Formula	Space group	Case	Theory	Remark	Result
3C-SiC	F-43m	Ca on Si's site	HSE06	-	charge-state transition level (+1/0) referenced to the VBM 0.72 eV; donor ionization energy (+1/0) 1.51 eV; acceptor ionization energy (0/-1) 1.24 eV; charge-state transition level (0/-1) under the CBM 0.99 eV; charge-state transition level (-1/-2) referenced to the VBM 1.74 eV; charge-state transition level (-1/-2) under the CBM 0.49 eV
attack of water that breaks the Si–Si bond of the SiGeSn cluster model Si(SiH₃)(SnH₃)(OH)-SiH₃ in the aqueous phase	-	in neat water with 3 additional explicit waters, direct route without adduct formation	ωB97M-V/C-PCM//B3LYP-D4	this method missed its lab check; the change with temperature is unreliable	lg(k/s⁻¹) per bond from Eyring theory in pure H2O at 80 °C -7.5; lg(k/s⁻¹) per bond from Eyring theory in pure H2O at 160 °C -5.4
amorphous InGaZnO4 of low density (4.75 g/cm³)	-	O atom (of a hydroxyl; neighbours Ga at 1.92 Å (which has 4 O), Ga at 1.96 Å (4 O); H at 0.967 Å; 0.97 Å from the defect) at an O vacancy holding two H (charge +2; as one H on metal and a hydroxyl; the missing O was bonded to 2 In and 1 Ga; nearest metals Ga at 1.7 Å, In at 2.0 Å, In at 2.4 Å, Ga at 3.3 Å and Zn at 3.8 Å)	r²SCAN ΔSCF	a learned potential made the glass; without the cell's charged background, about 0.2 eV higher per unit of positive charge	O 1s XPS binding energy shift vs. the mean over O atoms in the defect-free film 2.51 eV
dissociative ionization of gaseous InF(NH₂)₂ by electron impact to give InF(NH₂) + NH₂⁺ + 2 e⁻	-	-	ωB97M-V//ωB97X-D3(BJ)	not checked against measurements	thermochemical threshold Eth(0 K) 14.11 eV
V_N at a (101̄0) 180° domain wall in wurtzite AlN	-	zigzag IDB* wall, defect charge q = +3, A_wall = 93 Å² per defect, flat-wall switching path	LDA on r²SCAN+rVV10 geometries	not checked against measurements	energy barrier for moving the defect-free domain wall over the same wall area 2.976 eV
hydroxylated m-ZrO₂(1̄11) (4.5 bridging OH nm⁻²)	-	reaction O-Zr(C5H5)(NMe2)2* + O → O-Zr(C5H5)(NMe2)(NMeCH2)* + OH (hydrogen abstraction by a radical; following O-H* + ZrCp(NMe2)3 → O-Zr(C5H5)(NMe2)2* + HNMe2; the grafted Zr is bonded to two O of the surface), 1.33 nm² slab cell	RPBE//r²SCAN+rVV10	not checked against measurements	energy of reaction between isolated reactants and isolated products -1.11 eV
hydrolysis of the Si-Si bond in SiH₂(OH)-SiH₃ (a cluster model of silicon) in aqueous solution	-	in neat water with 3 additional explicit waters, direct route without adduct formation	ωB97M-V/C-PCM//B3LYP-D4	this method missed its lab check; the change with temperature is unreliable	lg(k/s⁻¹) per bond from Eyring theory in pure H2O at 80 °C -4.6; lg(k/s⁻¹) per bond from Eyring theory in pure H2O at 160 °C -2.8
aqueous cleavage of the Si-O bond of Si(OPO(OH)2)(OSiH3)2-OSiH3 (a cluster model of SiO2) by OH⁻	-	1 M etchant, 3 more waters treated explicitly, associative channel	r²SCAN-D4/SMD//B3LYP-D4	this method missed its lab check; the change with temperature is unreliable	log10 of the Eyring rate constant per bond (s⁻¹) at 80 °C and 1 M etchant 6.8
XeF₂ adsorbed on a β-Si₃N₄(0001) surface terminated with 6.0 OH nm⁻² and 6.0 NH nm⁻²	-	0.67 intact molecules per nm²	r²SCAN+rVV10	the surface is metastable, as it has a lower form; at best metastable, as a reacted form is lower in r2SCAN+rVV10	slab deformation energy 0.05 eV; molecular deformation energy on adsorption 0.02 eV; adsorbate-slab interaction energy, excluding deformation energies -0.57 eV; Ec^nl contribution to E_ads -0.20 eV; adsorption-induced change in zero-point energy 0.02 eV; highest harmonic wavenumber of the adsorbate 550 1/cm
In-Zn-O in the amorphous phase (In:Zn at. ratio 1:5)	-	In atom (neighbours O at 2.08, 2.09, 2.17, 2.18 and 2.25 Å; nearest metal Zn at 2.92 Å), sample 1, generated by quenching, no defect introduced	HSE06 ΔSCF on r²SCAN geometries	not checked against measurements; a learned potential made the glass	In 3d XPS binding energy shift vs. the mean over In atoms in the defect-free film -0.13 eV
the reaction HCOOH* → CHOH* + O* on Ru(0001) precovered with 1.9 (EtCp) per nm²	-	1.59 nm² cell	harmonic transition-state theory on r²SCAN+rVV10//rev-vdW-DF2	the same calculation in rev-vdW-DF2 missed its lab check on clean surfaces' barriers	log10(k1/s⁻¹), forward step, T = 200 °C 4.8; log10(k1/s⁻¹), forward step, T = 300 °C 6.1; log10(k1/s⁻¹), forward step, T = 400 °C 7.0
H₃O⁺-assisted cleavage of the Si–N bond of Si(NHSiH₃)₂F-NHSiH₃ (a Si3N4 model cluster) by H₃PO₄ in water	-	with 3 extra water molecules treated explicitly, 1 mol L⁻¹ preassembled etchant, via an associative pathway	B3LYP-D4/C-PCM	this method missed its lab check; ωB97M-V's Si-N barriers are far below those from measured etch rates	free energy difference at 25 °C between the two points that fix the ωB97M-V barrier (upper minus lower) 24.2 kJ mol⁻¹
AlN (wurtzite), Be content 8.33% and Ti content 8.33% of cation sites	-	zero stress, one Al₄₀Be₄Ti₄N₄₈ special quasirandom structure (SQS), single-domain	r²SCAN+rVV10	not checked against measurements	33 component of the piezoelectric stress tensor e 1.76 C/m²; 31 component of the piezoelectric stress tensor e -0.52 C/m²; 15 component of the piezoelectric stress tensor e -0.21 C/m²; e31,eff of a substrate-clamped thin film -1.15 C/m²
α-Ga2O3	R-3c	Gd on Ga's site	r²SCAN with HSE06 band edges	-	maximum stable charge state, q_max 1 e; lowest stable charge state 0.00 e
bare Rh(111)	-	C atom (bonded to 2 O and C) of intact adsorbed acetic acid, coverage 1.01 per nm²	RPBE ΔSCF on r²SCAN+rVV10 geometries	not checked against measurements	C 1s core-level shift (CLS) referenced to C with 2 O and one C as neighbors in the free AcOH molecule, with the surface's pre-adsorption work function added -2.54 eV
W(110)/a-SiO₂/W(110) stack with 1.8 extra O atoms per nm²	-	O atom (bonded to 1 Si at 1.65 Å and 3 W at 2.17 to 2.25 Å; 1.4 Å outside the electrode's outer plane) in a stack	PBEsol ΔSCF on r²SCAN geometries	atoms' shifts narrowly missed their lab check; one small model of the interface; the stack has a lower, rebuilt form; the shift's zero is unsure by a few tenths of an eV	O 1s CLS vs. mean BE in a-SiO₂ at 3–5.5 Å from the metal -0.16 eV; initial-state component of the O 1s BE shift (vs. mean BE 3–5.5 Å from the metal in a-SiO₂) 1.36 eV; screening contribution to the O 1s binding energy shift relative to the average at 3–5.5 Å from the metal in amorphous SiO₂ -1.52 eV
H₂PO₄⁻-mediated Si–N bond breaking in the Si(NH₂)₂F-NHSiH₃ cluster model of silicon nitride in water	-	1 M etchant, 3 more waters treated explicitly, associative channel	r²SCAN-D4/SMD//B3LYP-D4	this method missed its lab check; no saddle was found, so a constrained structure stands in for it	Gibbs energy ΔG of the Si–N bond-breaking transition state TS3 at 25 °C referenced to infinitely separated reactants 9.9 kJ mol⁻¹
dissociation step *SiH₂CH₃ → *CH₃ + *SiH₂ on the (111) facet of Cu	-	-	harmonic transition-state theory on RPBE//rev-vdW-DF2	-	log10(k1/s⁻¹), forward step, T = 200 °C -3.8; log10(k1/s⁻¹), forward step, T = 300 °C -1.0; log10(k1/s⁻¹), forward step, T = 400 °C 1.0; log10 kb (s⁻¹ per site, unit coverages) at 300 °C 9.0
gaseous Mn(MeCp)(CO)2	-	name: dicarbonyl(methylcyclopentadienyl)manganese	B2GP-PLYP-D3(BJ)//ωB97X-D3(BJ)	this method's mean absolute error is over its lab check's limit; a ground state's spin is unsure; spin-contaminated	adiabatic IP 6.85 eV
H-atom loss on electron ionization of gaseous SiH₃ (products: SiH₂⁺ + H + 2 e⁻)	-	-	PBE0-D3(BJ)//ωB97X-D3(BJ)	not checked against measurements	thermochemical threshold Eth(0 K) 11.96 eV
loss of one H from SiH₂OC(CH₃)(CHC(CH₃)(O))* to form SiHOC(CH₃)(CHC(CH₃)(O))* and H* on nickel (111)	-	-	RPBE//rev-vdW-DF2	-	activation energy from the adsorbed reactant 0.02 eV
atomic N adsorbed on bare θ-TaN(0001), ending in Ta	-	1.12 adsorbates per nm²	RPBE	the same calculation in r2SCAN+rVV10 missed its lab check; the surface is metastable, as it has a lower form	adsorption energy, defined as E(adsorbate/surface) − E(surface) − E(free adsorbate) -7.42 eV; adsorption energy per half N₂ molecule consumed, free N₂ as reference -2.35 eV
gas-phase dissociation ScH(NHMe)2 → Sc(NHMe)2 + H	-	-	CCSD(T)//ωB97X-D3(BJ)	not checked against measurements	bond dissociation energy (BDE) at 0 K 3.19 eV
decomposition HCHO* → HCO* + H* over Si-terminated IrSi(011), indexed with b < a < c	-	-	harmonic transition-state theory on optB88-vdW//rev-vdW-DF2	the same calculation in rev-vdW-DF2 missed its lab check on barriers	log10(k1/s⁻¹), forward step, T = 200 °C 6.6; log10(k1/s⁻¹), forward step, T = 300 °C 7.7; log10(k1/s⁻¹), forward step, T = 400 °C 8.5; log10 kb (s⁻¹ per site, unit coverages) at 300 °C 8.5; log10 of the probability of reaction per surface impingement from the gas at 300 °C 0.0